DFT results

* 4H-silicon carbide, substitutional technetium impurity at the silicon site, 4H polytype, q = +1, S = 1, Si(k) site, ≈C_3v: r2SCAN on HSE06 geometries net spin on all the C atoms 0.22 electrons, net spin on all the Si atoms 0.28 electrons, net spin on all the Tc atoms 1.50 electrons